Computed values

The reaction O-H* + CoCp(CO)2 → O-Co(CO)2* + CpH (first ligand exchange) on hydroxylated m-HfO$_{2}$($\bar{1}$11) (2.3 terminal OH nm⁻², 2.3 bridging OH nm⁻²) (1.31 nm² surface cell) was studied in transition-state theory on r²SCAN+rVV10 (remark: this method missed its lab check on barriers; a spin crossing wasn't calculated; its electronic state is in doubt; the barrier may be largely the molecule's release from another site; the products lie above the transition state), where its log10 of the rate constant of crossing the barrier in s⁻¹ (from the adsorbed state, 100 °C) equals -5.0, its log10 of the rate constant of crossing the barrier in s⁻¹ (from the adsorbed state, 200 °C) equals -1.1, its log10 of the rate constant of crossing the barrier in s⁻¹ (from the adsorbed state, 300 °C) equals 1.5 and its log10 of the rate constant of crossing the barrier in s⁻¹ (from the adsorbed state, 400 °C) equals 3.3.
antipolar orthorhombic Hf$_{0.5}$Zr$_{0.5}$O$_{2}$ (space group Pbca) in which yttrium substitutes for 12.5% of the cations and fluorine for 6.25% of the anions (σ = 0, single SQS configuration, Hf$_{14}$Zr$_{14}$Y$_{4}$O$_{60}$F$_{4}$) was studied in HSE06 on r²SCAN+rVV10 geometries (remark: not checked against measurements), where its calculated band gap (counting any defect levels) equals 5.67 eV.
Cr on Zn's site in zinc-blende ZnSe [F-43m] (net spin 4 μB at charge 0 and 5 μB at charge -1) was studied in hybrid DFT (HSE06) (remark: such values missed their lab check), where its relaxation energy (charge 0, from the geometry of charge -1) equals 0.22 eV, its Huang Rhys factor (charge 0, from the geometry of charge -1) equals 15, its effective phonon energy (charge 0, along the 0/-1 configuration coordinate) equals 12 meV, its relaxation energy (charge -1, from the geometry of charge 0) equals 0.22 eV, its Huang Rhys factor (charge -1, from the geometry of charge 0) equals 15 and its effective phonon energy (charge -1, along the 0/-1 configuration coordinate) equals 13 meV.
Within r²SCAN+rVV10, polar orthorhombic (Pca21) ZrO2 with La on 6.25% of the cation sites and Ta on 6.25% of the cation sites (clamped to the polar phase's (001) plane at +2% biaxial strain, in its own lowest orientation, one quasi-random Zr28La2Ta2O64 cell) (remark: not checked against measurements) is found to have an energy relative to the polar Pca21 film of -9.8 meV per formula unit.
the transition state of the gas-phase silylation Rh(acac)(cod) + SiH2Cl2 → Rh(SiHCl2)(cod) + Hacac (singlet path, step 1 of 2; Hacac: acetylacetone (enol), acac: acetylacetonate, cod: 1,5-cyclooctadiene) was studied in ωB97X-D3(BJ), where its magnitude of the imaginary frequency equals 64 cm-1, its Rh-H distance (additional bond between the two reactants) equals 1.91 Å, its Rh-H Mayer bond order (additional bond between the two reactants) equals 0.22 and its total Hirshfeld charge on the first reactant's atoms equals 0.09 e.
A Zn substitutional in diamond (carbon) (charge -1, spin 1/2, about C3v symmetry, nucleus: Zn with 4 C at 1.78 to 1.85 Å, part of the defect, 1.85 Å from the atom with the most spin) was studied in hybrid DFT (HSE06) (remark: the isotropic part lacks core polarization), where its principal ⁶⁷Zn hyperfine value (smallest in size) equals 19.3 MHz, its principal ⁶⁷Zn hyperfine value (middle in size) equals -64.3 MHz and its principal ⁶⁷Zn hyperfine value (largest in size) equals -64.3 MHz.
Rh in place of one Si atom 0.5 Å below the Si/Ti-terminated C54-TiSi2(131) surface (axes a < b < c) was studied in RPBE on rescaled rev-vdW-DF2 geometries (remark: the same calculation in rev-vdW-DF2 missed its lab check on pure metals; metastable, as a structure with a displaced host atom lies lower), where its substitution energy (Rh taken from solid Rh, Si returned to solid Si) equals -0.25 eV and its segregation energy (from the like site 4.6 Å deep, negative if this site is favored) equals -1.14 eV.
The reaction O-WF5* + HCOOH → O-WF4(O2CH)* + HF (co-reactant's ligand exchange; following O-H* + WF6 → O-WF5* + HF; the grafted W is bonded to one O of the surface) on α-cristobalite SiO$_{2}$(101) slab with 4.9 single Si–OH groups per square nanometer of surface (1.63 nm² supercell) was studied in r²SCAN+rVV10 (remark: not checked against measurements), where its adsorption energy before reaction (negative if bound) equals -0.85 eV, its reaction energy (from the separated reactants to the separated products) equals 0.40 eV, its reaction energy (from the separated reactants to the separated products, at the best site found) equals 0.32 eV, its reaction energy (from the separated reactants to the adsorbed products, before desorption) equals -0.18 eV and its desorption energy of the gaseous product equals 0.58 eV.
Within DFT (r2SCAN), an O atom (bonded to 1 In and 3 Ga; to 3 Ga without the defect; 3.61 Å from the defect) at an O vacancy holding two H (charge +2; as one H on metal and a hydroxyl; the missing O was bonded to 2 In and 1 Ga; nearest metals Ga at 1.9 Å, In at 2.3 Å, In at 2.4 Å, In at 3.4 Å and Ga at 3.5 Å) in amorphous InGaO_x (In/Ga = 1/2) (remark: not checked against measurements; a learned potential made the glass; includes a lasting rearrangement of the glass; without the cell's charged background, about 0.2 eV higher per unit of positive charge; with the core hole its sign may differ) is found to have an initial-state O 1s binding-energy shift (relative to its element's mean in the defect-free film) of 0.19 eV and an initial-state O 1s binding-energy shift (relative to the same atom without the defect) of 0.18 eV.
Within r²SCAN + transition-state theory with a kT/h prefactor, the Si_2O≡Si• center near the interface in model 2 of HfO$_{2}$/SiO$_{2}$ on Si(001) (0.5 Å into the Si from interface 1, the upper (001) face of Si against SiO2, total charge -1, reaction: Si-H + H in a bond of the channel → bare Si + H2) (remark: one path at one site in one model; the bonds that change differ from those named; an end point may not be fully relaxed; the products have a lower arrangement; the same calculation in HSE06 missed its lab check) is found to have a log10 of the zero-point-corrected reverse rate per second (at 125 °C) of 1.4 and a log10 of the zero-point-corrected reverse rate per second (at 400 °C) of 6.3.
Within BEEF-vdW on rev-vdW-DF2 geometries, an ordered monolayer of the sulfonic acid C4H10O3S (R-SO3H → RSO3* + H*, R = butyl, H* on a surface anion) on bare hex-La$_{2}$O$_{3}$(0001) (3.74 molecules/nm², 2 per cell) (remark: this kind of calculation missed its lab check; such changes were mostly too negative; includes a rearrangement of the surface) is found to have a change in work function on coating (the step in the vacuum level, with no band bending) of -0.60 eV.
A defect pair of O substituting for C and Sc substituting for Si in 4H-silicon carbide [P6$_{3}$mc] (most stable configuration of each charge state) was studied in hybrid DFT (HSE06) (remark: not checked against measurements), where its change in formation energy at a hydrostatic volume change of -1.5% (charge 0) equals 213 meV, its change in formation energy at a hydrostatic volume change of +1.5% (charge 0) equals -212 meV, its change in formation energy at +2% biaxial strain in the (001) plane (charge 0) equals -642 meV, its change in formation energy at -1% strain under uniaxial stress along [100] in the most favourable orientation (charge 0) equals 59 meV and its change in formation energy at +1% strain under uniaxial stress along [100] in the most favourable orientation (charge 0) equals -192 meV.
A defect pair of Be substituting for Al and Ge substituting for Al in wurtzite aluminum nitride (charge -1, spin 1/2, about Cs symmetry, nucleus: Al with 4 N at 1.89 to 1.91 Å, 2.94 Å from the atom with the most spin, mean of 2 alike, the lower in isotropic coupling's size of 2 such) was studied in PBEsol on HSE06 geometries (remark: this charge is never the stable one; the isotropic part lacks core polarization), where its isotropic ²⁷Al hyperfine coupling a equals -6.45 MHz and its axial ²⁷Al hyperfine coupling b (A∥ = a + 2b) equals 0.28 MHz.
Within LC-ωPBE-D3(BJ)/SMD//B3LYP-D4, hydrolysis of the W–O bond in the WO$_{3}$ cluster model WO$_{2}$(OH)-OWO$_{2}$OH by H2O in aqueous solution (1 extra explicit H2O, pure water with no added etchant, hydrolytic mechanism) (remark: this method missed its lab check; the change with temperature is unreliable; the metal has fewer neighbors than in many solids, so may react far more easily than its film; the metal may hold too few waters; ωB97M-V's barriers on metals are below measured ones; forms with a further bridge, which can be much lower, were left out) is found to have a log10 of the Eyring rate per bond in s⁻¹ (80 °C, in pure water) of 7.2 and a log10 of the Eyring rate per bond in s⁻¹ (160 °C, in pure water) of 8.0.
Within rev-vdW-DF2, an ordered monolayer of the carboxylic acid C7HF5O2 (R-COOH → RCOO* + ½ H2, R = pentafluorophenyl) on pristine Cu(100) (3.16 molecules/nm², 2 per cell) (remark: this kind of calculation missed its lab check; such changes were mostly too negative) is found to have a change in work function on coating of 0.13 eV.
Within LAK with a full core hole on r²SCAN geometries, an O atom (neighbours Ga at 1.81 Å (which has 4 O), Zn at 1.87 Å (4 O), Zn at 2.07 Å (5 O); 2.63 Å from the defect) at an O vacancy (charge +2; the missing O was bonded to 2 Ga and 2 Zn; nearest metals Ga at 2.2 Å, Zn at 2.4 Å, Zn at 2.5 Å, Ga at 2.6 Å and Ga at 3.2 Å) in amorphous Ga-Zn oxide (Ga:Zn = 1:1) (1 eV broadening, energy scale calibrated to ZnO's measured peak) (remark: not checked against measurements; a learned potential made the glass) is found to have a peak cross-section of the O K-edge absorption (1st of 4 peaks) of 0.99 Mb, a peak cross-section of the O K-edge absorption (2nd of 4 peaks) of 0.47 Mb, a peak cross-section of the O K-edge absorption (3rd of 4 peaks) of 0.43 Mb and a peak cross-section of the O K-edge absorption (4th of 4 peaks) of 0.43 Mb.
Within DFT (r2SCAN), a Ga atom (bonded to 4 O; 3.03 Å from the defect) at an O vacancy (charge +2; the missing O was bonded to 2 Ga and 1 Zn; nearest metals Ga at 2.1 Å, Ga at 2.4 Å, Ga at 2.8 Å, Ga at 3.0 Å and Zn at 3.2 Å) in amorphous 1:4:1 indium-gallium-zinc oxide (remark: such values missed their lab check; a learned potential made the glass) is found to have a quadrupole coupling C_Q of ⁷¹Ga of -32.3 MHz and a field-gradient asymmetry η of 0.66.
Within optB88-vdW//rev-vdW-DF2, cleavage of hydrogen from surface-bound CH$_{3}$, with CH$_{2}$ and H both staying adsorbed, on NiAl(100) terminated by aluminum (remark: not checked against measurements) is found to have a reaction energy (each species adsorbed separately) of -0.26 eV.
Within RPBE//r²SCAN+rVV10, the ligand transfer O* + NbCl5 → O-NbCl4* + Cl*, which hands Cl to a top Al atom (originally bonded to 3 O) on bare a-Al$_{2}$O$_{3}$ slab (1.11 nm² surface cell) (remark: not checked against measurements; one patch of a glass that a learned potential made) is found to have a reaction energy (from the separated reactants to the product) of -0.75 eV.
Within r²SCAN+rVV10//rev-vdW-DF2, cyclo[C(CH$_{3}$)CH$_{2}$CH$_{2}$CH$_{2}$CH]_ads → cyclo[C(CH$_{3}$)CH$_{2}$CH$_{2}$CHCH]_ads + H_ads at the iridium (100) surface (remark: not checked against measurements) is found to have a reaction energy (each species adsorbed separately) of -0.61 eV.
The reaction Ge(acac)4* + 4 H* (on O) → Ge vacancy holding 4 H + Ge(acac)4(g) at a top Ge atom (originally bonded to 5 O) on (110) face of rutile GeO$_{2}$ without adsorbates (1.43 nm² surface cell) was studied in r²SCAN+rVV10 (remark: not checked against measurements; crowded by its periodic images; sensitive to the slab's thickness), where its desorption energy of the etch product equals 3.39 eV.
Within rev-vdW-DF2//r²SCAN+rVV10, the reaction N-Ti(NMe2)3* + NH3 + NH3 → N-Ti(NH2)(NMe2)2* + HNMe2 + NH3 (co-reactant's ligand exchange; following N-H* + Ti(NMe2)4 → N-Ti(NMe2)3* + HNMe2; the grafted Ti is bonded to one NH of the surface) on (0001) surface of β-Si$_{3}$N$_{4}$ covered with NH$_{2}$ (6.0 nm⁻²) and NH (6.0 nm⁻²) (1.50 nm² supercell) (remark: not checked against measurements) is found to have a co-adsorption energy of both molecules before reaction (negative if bound) of -0.61 eV, a reaction energy (from the separated reactants to the separated products) of 0.09 eV, a reaction energy (from the separated reactants to the separated products, at the best site found) of -0.03 eV, a reaction energy (from the separated reactants to the adsorbed products, before desorption) of -0.21 eV and a desorption energy of both gaseous products of 0.30 eV.
Within DFT (r2SCAN), Ge migration by the vacancy mechanism in ZrN [Fm-3m] (on N's site, paired with a vacancy of N) is found to have a Bader charge of Ge (in the lowest state) of -1.68 e, a magnetic moment of Ge (in the lowest state) of 0 μB, a relaxation volume (in the lowest state) of 15.2 Å³ and a shortest Ge-Zr distance (in the lowest state) of 2.45 Å.
Within r²SCAN on HSE06 geometries, Au substituting for Zr in m-zirconia (charge -2, spin 1/2, about C1 symmetry, nucleus: Zr with 7 O at 2.07 to 2.30 Å, 3.05 Å from the atom with the most spin) (remark: hardly checked against measurements for such a metal; the isotropic part is numerically unsure by about 3 MHz; the isotropic part lacks core polarization; in a test radical the isotropic part was over 25% off the all-electron value) is found to have an isotropic ⁹¹Zr hyperfine coupling a of 3.68 MHz.